Simulation summary

Calculations on the etch step (*Si)2CF2 + HF(g) → (*Si)CHF2 + *SiF (HF breaking the C-Si back bond; once the site has reacted with 1 F2; C in place of the reacting Si atom) on Si(100)(2×1) with two F atoms per dimer (one on each Si) (1.18 nm² cell) with r2SCAN+rVV10 yield a zero-point energy correction to the barrier relative to the adsorbed reactant of -0.11 eV, a ZPE correction to the transition-state energy relative to the separated reactants of -0.05 eV, a zero-point energy term in the adsorption energy of the pre-reaction complex of 0.06 eV and a ZPE correction to ΔE_rxn (product relative to separated reactants) of 0.15 eV. Calculations on the reaction O-H* + O-AlMe(OiPr)* → (O)2Al(OiPr)* + CH4 (later ligand exchange; following O-H* + AlMe2(OiPr) → O-AlMe(OiPr)* + CH4; the grafted Al is bonded to one O and one OH of the surface) on amorphous SiO₂ with 4.1 OH/nm² (1.45 nm² cell) with r2SCAN+rVV10 (remark: one patch of a glass that a learned potential made) yield a zero-point correction to the activation barrier of -0.07 eV and a ΔE_ZPE of the reaction, with the products at infinite separation of -0.05 eV. Calculations on the etch step (*Ge)3GeCl + H2O(g) → (*Ge)2GeCl(OH) + *GeH (H2O breaking the Ge-Ge back bond) on chlorine-terminated germanium (111) with one Ge-Cl bond per top-layer atom (1.25 nm² cell) with r2SCAN+rVV10 yield a zero-point energy correction to the barrier relative to the adsorbed reactant of -0.09 eV, a ZPE correction to the transition-state energy relative to the separated reactants of -0.06 eV, a zero-point energy term in the adsorption energy of the pre-reaction complex of 0.03 eV and a ZPE correction to ΔE_rxn (product relative to separated reactants) of 0.00 eV. Calculations on the reaction OH* + EtSH → SEt* + H2O (surface group's replacement) on hydroxylated m-HfO₂(1̄11) with 2.3 terminal and 2.3 bridging OH groups per nm² (1.31 nm² cell) with r2SCAN+rVV10 yield a ZPE correction to the activation barrier, relative to the adsorbed state of -0.10 eV, a zero-point energy correction to the transition-state energy relative to the separated reactants of -0.03 eV, a ZPE shift of the initial-state adsorption energy (before reaction) of 0.06 eV and a ΔZPE of reaction (separated reactants → separated products) of 0.01 eV.